[DFT (r2SCAN)] Rb2MnF5 (P4/mmm), neutral Rb-site vacancy (V_Rb), 32-atom simulation cell, with respect to the elemental phases: E_form = 4.57 eV
[DFT (r2SCAN)] YPdAl5 (P4/mmm), neutral interstitial N atom (N_i), 28-atom simulation cell, with respect to the elemental phases: E_form = -0.95 eV
[hybrid DFT (HSE06)] Ga4Al3Sb7 (R3), neutral interstitial Cu atom (Cu_i), 28-atom simulation cell, with respect to the elemental phases (remark: doubtful: it includes the strain energy of another functional's geometry): E_form = 1.79 eV
[SevenNet-l3i5 (machine-learned potential)] Co5Ni3Cu2 (Pm), neutral Ni-on-Cu antisite (next to 8 Co, 2 Cu and 2 Ni), 40-atom cell, from the pure elements: E_form = -0.23 eV
[DFT (r2SCAN)] SrLaY2Co (P4/mmm), neutral Y-on-Sr antisite defect (Y_Sr), 30-atom simulation cell, with respect to the elemental phases: E_form = 0.05 eV
[DFT (r2SCAN)] Pd2AuTe6 (P-31m), neutral Te-site vacancy (V_Te), 27-atom simulation cell, with respect to the elemental phases (remark: doubtful: the cells may differ in a second way, such as a distortion that only some of them made, so their differences needn't come from the stated change): E_form = 0.74 eV
[PET-OMat-S (machine-learned potential)] FeCo14Ge (P4/mmm), neutral Co-site vacancy (V_Co) (site 2 of 5), 32-atom simulation cell, with respect to the elemental phases: E_form = 1.88 eV
[rev-vdW-DF2] SrMoNiP2 (I-4m2), neutral C interstitial, 25-atom cell, from the pure elements (remark: doubtful: it includes the strain energy of another functional's geometry): E_form = 1.13 eV
[PET-OMAD-S (machine-learned potential)] NbPd14Zn (P4/mmm), neutral Pd-site vacancy (V_Pd) (site 3 of 5), 32-atom simulation cell, with respect to the elemental phases: E_form = 1.74 eV
[r²SCAN+D3(BJ)] Ta2Sn3Se10 (P-1), neutral Se-site vacancy (V_Se) (site 2 of 5), 30-atom simulation cell, with respect to the elemental phases: E_form = 2.13 eV
[hybrid DFT (HSE06)] LaNbO4 (P21), neutral La vacancy, 24-atom cell, from the pure elements: E_form = 14.41 eV
[MACE-MPA-0 (machine-learned potential)] Cd2OS (Pnma), neutral Cd-site vacancy (V_Cd) (4-fold site), 32-atom simulation cell, with respect to the elemental phases: E_form = 3.26 eV
[DFT (r2SCAN)] Ti8C5O3 (R-3m), neutral Ti-site vacancy (V_Ti) (next to 4 C and 2 O), 32-atom simulation cell, with respect to the elemental phases: E_form = 4.91 eV
[DFT (r2SCAN)] TcF2Cl2 (Cmmm), neutral Tc-on-Cl antisite defect (Tc_Cl), 30-atom simulation cell, with respect to the elemental phases (remark: doubtful: it includes the strain energy of another functional's geometry): E_form = 2.68 eV
[DFT (r2SCAN)] CdHg5Te6 (P3m1), neutral Te-site vacancy (V_Te) (site 5 of 6), 36-atom simulation cell, with respect to the elemental phases: E_form = 1.47 eV
[r²SCAN+SOC] W2Rh3Zn (P4/mmm), neutral Zn-on-Rh antisite (next to 4 Rh, 4 W and 4 Zn), 24-atom cell, from the pure elements (remark: doubtful: it includes the strain energy of another functional's geometry): E_form = 0.81 eV